crystal, system, theory, remark, result
bond cleavage in MoO2(NH)Cl* yielding MoO2NCl* and H* on the Mo/N-terminated (001) facet of β-phase Mo2N, -, optB88-vdW//rev-vdW-DF2, this method puts whole depositions too far uphill; the program warned about an electronic state, reaction energy (each species adsorbed separately) 0.36 eV
adsorbate-free In2O3(111) (bixbyite), "ligand transfer O* + TiF4 → O-TiF3* + F*, which hands F to a top In atom (originally bonded to 5 O), simulation cell with a 1.78 nm² cross-section parallel to the surface", HSE06-D3(BJ)//r2SCAN+rVV10, not checked against measurements; the ligand ends on another atom, "reaction energy (from the separated reactants to the product) -1.53 eV; reaction energy (from the separated reactants to the product, at the best site found) -1.99 eV"